When tetrakis(dimethylamido)molybdenum adsorbed on a full inhibitor layer of acetic acid (bound by AcOH → C2H3O2* + ½ H2; 5.6 per nm²) on clean TiN (100) facet (in-plane cell area 1.78 nm²) is calculated with rev-vdW-DF2//r2SCAN+rVV10 (remark: not checked against measurements; its electronic state is in doubt), the E_ads of the molecule (negative = bound) is -0.43 eV.
We ran ωB97M-V//r2SCAN+rVV10 on the reaction O-H* + HfCp2Me2 → O-Hf(C5H5)2Me* + CH4 (HfCp2Me2 = bis(cyclopentadienyl)dimethylhafnium) on OH-terminated amorphous Al2O3 (7.2 OH nm⁻²) (in-plane cell area 1.11 nm²) (remark: r2SCAN+rVV10 missed its lab check on barriers; one patch of a glass that a learned potential made; the slab has a lower form) and found that its ETS relative to the separated reactants is -0.67 eV.
When the gas-phase ion-pair formation e⁻ + Pd(OH) → Pd⁺ + OH⁻ + e⁻ is calculated with ωB97M-V//ωB97X-D3(BJ) (remark: not checked against measurements), the thermochemical threshold at 0 K is 8.76 eV.
We ran r2SCAN+rVV10 on the reaction O-H* + (O)2TaCl3* → (O)3TaCl2* + HCl (later ligand exchange; following O-H* + TaCl5 → O-TaCl4* + HCl and then O-H* + O-TaCl4* → (O)2TaCl3* + HCl; the grafted Ta is bonded to two O of the surface) on amorphous SiO2 with a surface OH concentration of 4.1 per nm² (in-plane supercell area 1.45 nm²) (remark: one patch of a glass that a learned potential made) and found that its net charge of the reacting O atom from Bader analysis of the transition state is -1.47 e, its net charge of the reacting H atom from Bader analysis of the transition state is 0.46 e, its net charge of the reacting Ta atom from Bader analysis of the transition state is 2.87 e and its net charge of the reacting Cl atom from Bader analysis of the transition state is -0.47 e.
We ran DFT (r2SCAN) on the Fe_i defect in diamond-cubic Ge (q = +1, spin state 2S = 3) (remark: rough, as its electronic state depends on the k-points) and found that its Fe-Ge bond length (2 nearest Ge atoms) is 2.52 Å, its d(Fe–Ge) for the 3rd nearest Ge atom is 2.53 Å, its d(Fe–Ge) for the 4th nearest Ge atom is 2.55 Å, its Fe–Ge distance (5th to 6th nearest Ge atoms) is 2.80 Å, its d(Fe–Ge) for the 7th nearest Ge atom is 2.81 Å and its Fe–Ge distance (8th to 9th nearest Ge atoms) is 2.94 Å.
When the reaction SiCl2N(C(CH3)(NCH3))(CH3)* → Me-amd* + SiCl2* on Sc/Si-terminated ScSi(010) (axes c < a < b) (Me-amd: N,N'-dimethylacetamidinate) is calculated with harmonic transition-state theory on rev-vdW-DF2 (remark: this method missed its lab check on barriers; the program warned about an electronic state; further bonds break past the saddle), the log10 of the forward rate coefficient in s⁻¹ at 200 °C is 10.9, the log10 of the forward rate coefficient in s⁻¹ at 300 °C is 11.2, the log10 of the forward rate coefficient in s⁻¹ at 400 °C is 11.5 and the base-10 logarithm of the per-site reverse rate constant in s⁻¹ at 300 °C and unit coverages is 1.4.
We ran ωB97M-V//ωB97X-D3(BJ) on the gas-phase dissociation ZnCl(OtBu)⁺ → Zn(OtBu) + Cl⁺ (remark: not checked against measurements) and found that its dissociation energy at 0 K is 8.28 eV.
When the gas-phase ion-pair formation e⁻ + CoCl2(OH) → CoCl2⁺ + OH⁻ + e⁻ is calculated with CCSD(T)//ωB97X-D3(BJ) (remark: not checked against measurements), the thermochemical threshold at 0 K is 10.86 eV.